Simulation summary

polar orthorhombic (Pca21) ZrO2 with N on 3.12% of the anion sites and compensating vacancies on 1.56% of the O sites, (001) film at 0% biaxial strain, Zr32O61N2 cell, lowest unconstrained path found for polarization reversal in 32 formula units / r²SCAN+rVV10 (remark: not checked against measurements; its saddle is one of uniform reversal) / polarization reversal barrier: 32.3 meV per formula unit
Cd-doped wurtzite ZnO with Cd on 25% of cation sites, (0001) film at +2% biaxial strain, one quasi-random Zn36Cd12O48 cell, lowest unconstrained path found for polarization reversal in 48 formula units / r2SCAN (remark: not checked against measurements) / polarization reversal barrier: 46.2 meV per formula unit